crystal & space group & system & theory & remark & substitution energy [eV] \\
\hline
rhombohedral Bi & R-3m & Ag substituting for Bi, 1 in 32 & AM05 & doubtful: it includes the strain energy of another functional's geometry & 1.18 \\
Sb$_2$S$_2$Se & C2/m, No. 12 & As replacing S (3-fold site), 1-in-12 replacement & HSE06+D3(BJ) & doubtful: it includes the strain energy of another functional's geometry & 1.46 \\
Sc3AlN2 & P63/mmc & As substituting for N, 1 in 16 & SevenNet-l3i5 (machine-learned potential) & - & 2.86 \\
Fe$_3$Al$_2$Si$_3$ & P-1, No. 2 & Hf replacing Fe (12-fold site), 1-in-12 replacement & MACE-MPA-0 (machine-learned potential) & - & 2.56 \\